According to HSE06, V(Se)⁰ (site 5 of 6) in Ga2 Ra1 Se6 Si1 [P1] (periodic cell with 30 atoms) has a mean outward shift of the defect site's first shell of neighbours of -0.410 Å and a largest shift of a host atom of 0.608 Å.

According to rVV10, V(Sn)⁰ (next to 6 Se) in S1 Se7 Sn2 Ti2 [P1] (periodic cell with 36 atoms) has a mean outward shift of the defect site's first shell of neighbours of -0.243 Å and a largest shift of a host atom of 1.745 Å.

According to PBEsol, Fe(Ni)⁰ (site 3 of 5) in Fe1 Ni5 [Amm2] (periodic cell with 36 atoms) has a mean outward shift of the defect site's first shell of neighbours of 0.001 Å and a largest shift of a host atom of 0.027 Å.

At the r²SCAN level, Sc(Pt)⁰ (site 1 of 2) in Mg1 Pt4 Sc1 Si2 [Amm2] (periodic cell with 24 atoms) shows a mean outward shift of the defect site's first shell of neighbours of 0.167 Å and a largest shift of a host atom of 0.246 Å.

According to r²SCAN, Ga(Te)⁰ in Al1 Ga1 Mg1 Se3 Te1 [P1] (periodic cell with 35 atoms) has a mean outward shift of the defect site's first shell of neighbours of 0.038 Å and a largest shift of a host atom of 0.191 Å.

At the r²SCAN level, V(O)⁰ (site 1 of 6) in Cu1 Mg2 O6 Te1 [P1] (periodic cell with 30 atoms) shows a mean outward shift of the defect site's first shell of neighbours of 0.142 Å and a largest shift of a host atom of 0.438 Å.

According to r²SCAN, Sn(Ge)⁰ (site 6 of 6) in ordered Sn0.25Ge0.75 [C2/m] (periodic cell with 32 atoms) has a mean outward shift of the defect site's first shell of neighbours of 0.131 Å and a largest shift of a host atom of 0.153 Å.

According to PBEsol, Cs(K)⁰ in Br4 Cs2 In1 K1 [P2/m] (periodic cell with 32 atoms) has a mean outward shift of the defect site's first shell of neighbours of 0.166 Å and a largest shift of a host atom of 0.181 Å.

At the r²SCAN level, V(Li)⁰ in lithium chromium diphosphate [P21] (periodic cell with 44 atoms) shows a mean outward shift of the defect site's first shell of neighbours of 0.082 Å and a largest shift of a host atom of 0.116 Å.

At the r²SCAN level, Nb(Pt)⁰ in Ge1 Nb6 Pt1 [Pm-3] (periodic cell with 32 atoms) shows a mean outward shift of the defect site's first shell of neighbours of 0.009 Å and a largest shift of a host atom of 0.020 Å.

At the r²SCAN level, V(Si)⁰ in Si2 Y3 [P4/mbm] (periodic cell with 30 atoms) shows a mean outward shift of the defect site's first shell of neighbours of 0.065 Å and a largest shift of a host atom of 0.100 Å.

At the r²SCAN level, Vac(V)⁰ (site 2 of 2) in Al1 O6 Sc1 V2 [R3] (periodic cell with 40 atoms) shows a mean outward shift of the defect site's first shell of neighbours of 0.195 Å and a largest shift of a host atom of 0.262 Å.

According to r²SCAN, V(As)⁰ in As1 Ca1 Mg1 P1 Sr1 [Cmc21] (periodic cell with 60 atoms) has a mean outward shift of the defect site's first shell of neighbours of 0.037 Å and a largest shift of a host atom of 0.076 Å.

At the r²SCAN level, a neutral Hf-on-Ti antisite (3-fold site) in HfTi3C2 [P63/mmc] (48-atom cell) shows a mean outward shift of the defect site's first shell of neighbours of 0.042 Å and a largest shift of a host atom of 0.057 Å.

At the HSE06 level, V(Ti)⁰ (site 3 of 3) in O5 Sr1 Ti2 [C2] (periodic cell with 48 atoms) shows a mean outward shift of the defect site's first shell of neighbours of 0.286 Å and a largest shift of a host atom of 0.548 Å.

According to r²SCAN, a neutral Cd vacancy (next to 1 Se and 3 Te) in Cd5SSeTe3 [Cm] (30-atom cell) has a mean outward shift of the defect site's first shell of neighbours of -0.276 Å and a largest shift of a host atom of 0.304 Å.